DFT results

gaseous FeCpH(CO)2, name: dicarbonyl(cyclopentadienyl)hydridoiron by B2GP-PLYP-D3(BJ)//ωB97X-D3(BJ) (remark: not checked against measurements; the double hybrid and the other functionals disagree; spin-contaminated) -> adiabatic electron affinity (AEA) -0.48 eV
amorphous In-Ga-Zn oxide (In:Ga:Zn = 3:1:2), O atom (bonded to 4 In at 2.08 to 2.23 Å), defect-free, quenched sample 2 by r2SCAN (remark: such values missed their lab check; a learned potential made the glass) -> ¹⁷O quadrupolar coupling constant C_Q 1.13 MHz, asymmetry parameter of the nuclear quadrupole interaction 0.52
outward diffusion of C at the stepped Mo(321) surface, 1.8 C atoms/nm², from its most stable site up to 2.15 Å deep to that on the surface by RPBE + harmonic transition-state theory on rescaled rev-vdW-DF2 geometries and vibrations -> rate constant at 200 °C expressed as log₁₀(k/s⁻¹) 3.2, rate constant at 300 °C expressed as log₁₀(k/s⁻¹) 5.0, rate constant at 400 °C expressed as log₁₀(k/s⁻¹) 6.2
O vacancy holding one H in amorphous In-Ga oxide (In:Ga = 3:1), site-averaged by HSE06 (remark: a learned potential made the glass; not checked against measurements; the RPA puts such levels lower in energy; leaves out sites that trap nothing, so probably too deep for the whole film; some of its traps are shallow in r2SCAN, and may ionise in a larger cell) -> (1+/1-) defect level below the bottom of the conduction band -0.96 eV, E<sub>c</sub> − E(+1/-1), both charge states taken after any downhill hop -1.20 eV